Computed values

| crystal | case | theory | remark | result |
|---|---|---|---|---|
| H-passivated Si(100)-(2×1), each dimer atom bonded to one H | reaction Si-H* + SiMe3(OEt) → Si-SiMe3* + EtOH (ligand exchange on a hydrogen-ended surface), 1.18 nm² surface cell | r2SCAN+rVV10 | not checked against measurements | activation energy from the adsorbed state 1.98 eV; transition-state energy relative to the separated reactants 1.60 eV; ΔE‡_rev (adsorbed products) 1.26 eV; effective energy barrier including the desorption step (largest climb from any state to any later state) 1.98 eV |
| amorphous SiO₂ surface with an OH density of 4.1 nm⁻² | reaction O-H* + O-GaMe2* → (O)2GaMe* + CH4 (later ligand exchange; following O-H* + GaMe3 → O-GaMe2* + CH4; the grafted Ga is bonded to one O and one OH of the surface), 1.45 nm² surface cell | rev-vdW-DF2//r2SCAN+rVV10 | r2SCAN+rVV10 missed its lab check on barriers; one patch of a glass that a learned potential made | activation energy 1.24 eV; ΔE‡_rev (adsorbed products) 1.45 eV |
| β-Si3N4(0001) with 6.0 NH2 and 6.0 NH per nm² | reaction N-SiH2(NEt2)* + H → N-SiH2* + HNEt2 (ligand's removal by a hydrogen atom; following N-H* + SiH2(NEt2)2 → N-SiH2(NEt2)* + HNEt2; the grafted Si is bonded to one NH of the surface), 1.50 nm² cell | HSE06-D3(BJ)//r2SCAN+rVV10 with a CCSD(T) cluster correction | not checked against measurements; the saddle covers only part of the step | activation energy from the adsorbed state 0.54 eV; transition-state energy relative to the separated reactants 0.55 eV |
| amorphous HfO₂ surface with an OH density of 6.7 nm⁻² | reaction HCOOH → O2CH* + H* (by O-H scission), 1.19 nm² supercell | r2SCAN+rVV10 | this method missed its lab check on barriers; one patch of a glass that a learned potential made; the saddle may be that of another motion | activation barrier from the adsorbed state 0.40 eV; transition-state energy relative to the separated reactants -0.84 eV |